| Formula | Space group | System | Theory | Remark | Result |
|---|---|---|---|---|---|
| w-AlN | - | Li–Ge complex (LiAl–GeAl), charge 0, spin 1/2, about Cs symmetry, nucleus: Ge with 4 N at 1.82 to 1.89 Å, part of the defect, 4.93 Å from the atom with the most spin | r2SCAN on HSE06 geometries | - | C_Q(⁷³Ge) 21.0 MHz; net spin within the atom's Voronoi cell 0.001 electrons |
| rutile GeO₂ | - | substitutional Y impurity at the Ge site (YGe), charge 0, spin 1/2, about Cs symmetry, nucleus: Ge with 6 O at 1.87 to 1.92 Å, 3.22 Å from the atom with the most spin | HSE06 | - | C_Q(⁷³Ge) 19.2 MHz; asymmetry of the EFG tensor 0.87; net spin within the atom's Voronoi cell -0.001 electrons; PAW-sphere p spin population of the atom -0.001 electrons |
| hexagonal La₂O₃ | - | Si–Ge complex (SiLa–GeLa), charge -1, spin 1/2, about C1 symmetry, nucleus: Ge with 2 O at 1.91 to 1.95 Å, part of the defect and with the most spin | HSE06 | this charge is never the stable one | C_Q(⁷³Ge) -50.0 MHz; asymmetry of the EFG tensor 0.58; net spin within the atom's Voronoi cell 0.518 electrons; PAW-sphere p spin population of the atom 0.236 electrons; integrated d spin density inside the atomic PAW sphere 0.004 electrons |
| monoclinic Ga₂O₃ | - | Ge–Ca complex (GeGa–CaGa), charge +1, spin 1/2, on the Ga site with 4 O at a mean 1.84 Å and the Ga site with 6 O at a mean 2.00 Å, about C1 symmetry, nucleus: Ge with 4 O at 1.73 to 1.77 Å, part of the defect, 4.85 Å from the atom with the most spin | HSE06 | - | C_Q(⁷³Ge) -29.2 MHz; asymmetry of the EFG tensor 0.26; net spin within the atom's Voronoi cell 0.000 electrons |
| beta-Si₃N₄ | - | Mg–Ge complex (MgSi–GeSi), charge -1, spin 1/2, about Cs symmetry, nucleus: Ge with 4 N at 1.81 to 1.82 Å, part of the defect, 1.82 Å from the atom with the most spin | HSE06 | - | C_Q(⁷³Ge) -11.7 MHz; asymmetry of the EFG tensor 0.35; net spin within the atom's Voronoi cell -0.002 electrons; s-orbital spin population in the atom's PAW sphere -0.005 electrons; PAW-sphere p spin population of the atom -0.011 electrons; integrated d spin density inside the atomic PAW sphere 0.008 electrons |
| monoclinic ZrO₂ | - | Ti–Ge complex (TiZr–GeZr), charge +1, spin 1/2, about C1 symmetry, nucleus: Ge with 5 O at 1.86 to 1.97 Å, part of the defect, 2.82 Å from the atom with the most spin | HSE06 | a lower, rearranged state exists | C_Q(⁷³Ge) -25.7 MHz; asymmetry of the EFG tensor 0.43; net spin within the atom's Voronoi cell -0.005 electrons; s-orbital spin population in the atom's PAW sphere -0.001 electrons; PAW-sphere p spin population of the atom -0.003 electrons; integrated d spin density inside the atomic PAW sphere -0.001 electrons |
| C | Fd-3m | Mg–Ge complex (MgC–GeC), charge +1, spin 1/2, about Cs symmetry, nucleus: Ge with 4 C at 1.85 to 2.35 Å and 1 Mg at 2.25 Å, part of the defect, 2.45 Å from the atom with the most spin | DD-PBE0 on HSE06 geometries | - | C_Q(⁷³Ge) -62.7 MHz; net spin within the atom's Voronoi cell -0.009 electrons |
| alpha-Al₂O₃ | - | Si–Ge complex (SiAl–GeAl), charge -1, spin 1/2, about C3 symmetry, nucleus: Ge with 3 O at 2.04 Å, part of the defect and with the most spin | r2SCAN on HSE06 geometries | this charge is never the stable one | C_Q(⁷³Ge) 154 MHz; net spin within the atom's Voronoi cell 0.558 electrons |
| 4H-SiC | P63mc | F on C's site next to Ge on Si's site, 4H polytype, charge 0, spin 1/2, on the hexagonal site of Si and the quasi-cubic site of C, about C1 symmetry, nucleus: Ge with 3 C at 1.95 to 2.06 Å, part of the defect, 3.53 Å from the atom with the most spin | PBEsol on HSE06 geometries | - | C_Q(⁷³Ge) -22.1 MHz; net spin within the atom's Voronoi cell 0.010 electrons |